First-principles data

ordered Hf0.25Zr0.25Ti0.5O2 [No. 44] (biaxially strained by +1.6% in the (001) plane) was studied in mBJ, where its mean electron effective mass equals 1.08 m_e.
Within PET-OMat-S (machine-learned potential), ordered In0.5Ga0.5P0.5Sb0.5 [No. 160] is found to have a shear modulus (Hill average) of 29.23 GPa, a Young's modulus (Hill average) of 73.42 GPa, an elastic constant C11 of 95.97 GPa, an elastic constant C12 of 32.30 GPa, an elastic constant C13 of 22.42 GPa and an elastic constant C33 of 105.1 GPa.
Within PBE0, B8N6PAs [No. 25] (remark: doubtful: the step to a band edge, which was taken from another method's bands, may not hold here) is found to have a computed band gap of 1.6 eV.
Within PBE0@PBE, a two-dimensional (2D) nanosheet of SnZnTe2 (remark: doubtful) is found to have an ionization energy of 6.5 eV.